Simulation summary

crystal; symmetry; functional; heat of formation [eV/atom]; measured
AcRu2Ge2; #139; r2SCAN; -0.71; -
NiO; #164; r2SCAN+U; -1.22; NiO (NaCl type, Fm-3m): formation enthalpy -58.4 kcal/mol (298 K)
chalcopyrite CuGaS2; #122; r2SCAN+rVV10; -0.71; -
(H3O)Cl·H2O; P1; optB86b-vdW; -0.96; -